- TiSiC2 (P3m1), neutral O at an interstitial site, 36-atom host supercell, chemical potentials taken from the elemental phases: DFT (LDA) (remark: doubtful: it includes the strain energy of another functional's geometry) E_form -2.19 eV
- Cd5ZnO6 (P-3m1), neutral O vacancy (site 3 of 3), 36-atom cell, from the pure elements: DFT (LDA) E_form 3.57 eV
- ordered In0.5Ga0.5P (P3m1), neutral In vacancy, 36-atom host supercell, chemical potentials taken from the elemental phases: DFT (r2SCAN) E_form 4.29 eV
- ordered W0.5Mo0.5S2 (P-6m2), neutral Cu at an interstitial site, 24-atom host supercell, chemical potentials taken from the elemental phases: DFT-PBE (remark: doubtful: it includes the strain energy of another functional's geometry) E_form 1.67 eV
- W3Ge2Si4 (Fmm2), neutral Ge vacancy, 27-atom host supercell, chemical potentials taken from the elemental phases: PET-OMAD-S (machine-learned potential) E_form 1.72 eV
- 2H-WSe2 (P63/mmc), neutral Se-on-W antisite, under +1% of biaxial strain in the (0001) plane, 24-atom cell, Se-rich: MACE-MPA-0+D3(BJ) (machine-learned potential) E_form 1.61 eV
- Cu4BN2Cl (P4/mmm), neutral B vacancy, 32-atom host supercell, chemical potentials taken from the elemental phases: WC (remark: doubtful: it includes the strain energy of another functional's geometry) E_form 1.25 eV
- Na2CdSn (P63/mmc), neutral Cd-on-Sn antisite, 32-atom cell, from the pure elements: PET-MAD-S 1.6 (machine-learned potential) E_form 1.00 eV